Calculated properties

With PBEsol, we obtain for Ir1 V3 in Fm-3m a mean density of states in a window of roughly ±0.2 eV centred on EF of 0.739 states/eV per atom and an average vF of 2.653 10⁵ m/s. Calculations on the (111) facet of Sc3 Sn1 in Pm-3m (slab thickness = 5.1 Å) with LDA yield a mean density of states in a window of roughly ±0.2 eV centred on EF of 1.616 states/eV per atom. With HISS+SOC, we obtain for Ge1 Rh1 Zr4 in I422 a mean density of states in a window of roughly ±0.2 eV centred on EF of 0.649 states/eV per atom. With PBEsol, we obtain for the (10-10) facet of Ca1 Cu6 Y2 in P6/mmm (slab thickness = 18.8 Å) (remark: doubtful) a mean density of states in a window of roughly ±0.2 eV centred on EF of 0.622 states/eV per atom. With r²SCAN, we obtain for the (110) facet of Ag4 Al1 in I4/m (slab thickness = 9.0 Å) (remark: doubtful) a mean density of states in a window of roughly ±0.2 eV centred on EF of 0.299 states/eV per atom. With HSE06, we obtain for Mo1 Nb6 Ru1 in I4/mmm a mean density of states in a window of roughly ±0.2 eV centred on EF of 0.547 states/eV per atom. Calculations on Y2Co2Zn in Immm with N12 yield a mean density of states in a window of roughly ±0.2 eV centred on EF of 0.701 states/eV per atom. Calculations on Al1 Co3 in Fm-3m with r²SCAN yield a mean density of states in a window of roughly ±0.2 eV centred on EF of 0.739 states/eV per atom, an average vF of 3.570 10⁵ m/s, a spin polarization ratio near the Fermi energy of -59.48 % and a max. atomic spin moment ms of 2.092 μ_B. Calculations on the (10-10) facet of La1 Pd2 Sb2 Zr1 in P-3m1 (slab thickness = 7.9 Å) with rev-vdW-DF2 yield a mean density of states in a window of roughly ±0.2 eV centred on EF of 0.584 states/eV per atom. Calculations on the (110) facet of Ge4 La2 Pd1 Rh1 in Amm2 (slab thickness = 4.6 Å) with HISS yield a mean density of states in a window of roughly ±0.2 eV centred on EF of 0.451 states/eV per atom. Calculations on Cl6 Li1 Ti1 Tl2 in P-3m1 with LDA yield a mean density of states in a window of roughly ±0.2 eV centred on EF of 0.695 states/eV per atom, a spin polarization ratio near the Fermi energy of 99.97 % and a max. atomic spin moment ms of 0.827 μ_B. With r²SCAN, we obtain for a (001) film of ScPdGa (about 8 Å thick, with Al for the outermost Ga) a mean density of states in a window of roughly ±0.2 eV centred on EF of 0.698 states/eV per atom. Calculations on the (001) facet of B19 VPt in Pmma (slab thickness = 14.2 Å) with BEEF-vdW yield a mean density of states in a window of roughly ±0.2 eV centred on EF of 1.210 states/eV per atom. With BLYP, we obtain for Ir1 Mg1 Sc2 in Fm-3m a mean density of states in a window of roughly ±0.2 eV centred on EF of 0.796 states/eV per atom and an average vF of 3.108 10⁵ m/s. With HSE12, we obtain for the (10-10) surface of PtAgBi2 in P-3m1 (11.5 Å film) a mean density of states in a window of roughly ±0.2 eV centred on EF of 0.310 states/eV per atom. Calculations on a (100) slab of Ir2 P2 Y1 (ca. 8 Å thick, in the ordered crystal's own setting, outermost Ir sites occupied by Pt) with HISS yield a mean density of states in a window of roughly ±0.2 eV centred on EF of 0.427 states/eV per atom. Calculations on the (110) facet of Cu1 Pt1 Ta1 Zn1 in F-43m (slab thickness = 17.4 Å) with PBEsol yield a mean density of states in a window of roughly ±0.2 eV centred on EF of 0.559 states/eV per atom. With r²SCAN, we obtain for the (100) facet of Cu1 In1 Ni2 in I4/mmm (slab thickness = 7.7 Å) a mean density of states in a window of roughly ±0.2 eV centred on EF of 0.579 states/eV per atom. With r²SCAN, we obtain for a (110) film of NbPdZn2 (about 8 Å thick (on the ordered crystal's own axes), with Ti for the outermost Nb) a mean density of states in a window of roughly ±0.2 eV centred on EF of 0.538 states/eV per atom, a spin polarization ratio near the Fermi energy of 8.52 % and a max. atomic spin moment ms of 1.130 μ_B. With TM, we obtain for Ca2O2Cl3 in C2/m a mean density of states in a window of roughly ±0.2 eV centred on EF of 0.625 states/eV per atom. With PBEsol, we obtain for the (100) facet of As1 Ca1 Ge1 Ru2 in I4mm (slab thickness = 6.3 Å) a mean density of states in a window of roughly ±0.2 eV centred on EF of 0.796 states/eV per atom. With PBEsol, we obtain for the (100) facet of As1 Cu1 Ge1 Zr1 in P4/nmm (slab thickness = 3.7 Å) a mean density of states in a window of roughly ±0.2 eV centred on EF of 0.523 states/eV per atom. Calculations on the (010) surface of Mg4La2PtAg in Amm2 (8.8 Å film) with r²SCAN+SOC yield a mean density of states in a window of roughly ±0.2 eV centred on EF of 0.678 states/eV per atom. With r²SCAN+SOC, we obtain for the (010) facet of Nb5 Te1 in Cmmm (slab thickness = 13.7 Å) a mean density of states in a window of roughly ±0.2 eV centred on EF of 0.873 states/eV per atom.